Computed values

NaAlF4 (Cmcm, orthorhombic) was studied in HSE06, where its calculated Eg equals 9.3 eV.

Within r2SCAN+U, PbBiFeTiO6 (R3) is found to have a calculated Eg of 2.5 eV.

NaAg3Si2O6 (Pca21, orthorhombic) was studied in HSE06, where its calculated Eg equals 2.5 eV.

(NF3)(CF4) (Pc) was studied in HSE06+D3, where its calculated Eg equals 9.5 eV.